DFT results

[rev-vdW-DF2] solid C14H36GeN8 (SMILES CN(C)C(=[N][Ge]([N]=C(N(C)C)N(C)C)([N](C)C)[N](C)C)N(C)C), molecular crystal, space group P21/c, Z = 4 in the primitive cell (remark: this method missed its lab check on differences between like compounds; this functional's sublimation energies depend on the pseudopotentials): static sublimation energy (no vibrations) = 137.2 kJ/mol, sublimation enthalpy at 298 K (estimated as the static energy minus 2RT) = 132.2 kJ/mol, energy to separate the crystal into unrelaxed molecules = 149.0 kJ/mol, energy change of a free molecule on relaxing from its shape in the crystal = -11.8 kJ/mol
[r2SCAN-D4//rev-vdW-DF2] sublimation 2 Cu(O2CtBu)(s) → Cu2C10H18O4(g), one-dimensional polymer, space group P-1, primitive-cell Z = 10 (remark: the same calculation in rev-vdW-DF2 missed its lab check on differences between like compounds): static sublimation energy (no vibrations) = 161.5 kJ/mol, sublimation enthalpy at 298 K (estimated as the static energy minus 2RT) = 156.5 kJ/mol